We ran transition-state theory on rev-vdW-DF2//r2SCAN+rVV10 (no better than guessing on published processes) on the initial uptake of bis(ethylcyclopentadienyl)ruthenium after the inhibitor thiophene (100 Pa; a layer with a one-molecule gap in each cell wherever it stays) on bare Ru(0001) versus amorphous Si3N4 with surface densities of 4.3 nm⁻² NH2 and 4.3 nm⁻² NH (at 10 Pa precursor) (remark: this method missed its lab check on sticking probabilities; first steps on ideal surfaces, not a film's selectivity; one patch of a glass that a learned potential made; the slab has a lower form; this approach missed its lab check on selectivity; uptake on Ru(0001) may be too high; uptake on Si3N4 is rough) and found that its log10[uptake rate on Ru(0001) / uptake rate on Si3N4] at 150 °C is 23.6, its log10[uptake rate on Ru(0001) / uptake rate on Si3N4] at 250 °C is 19.1 and its log10[uptake rate on Ru(0001) / uptake rate on Si3N4] at 350 °C is 16.0.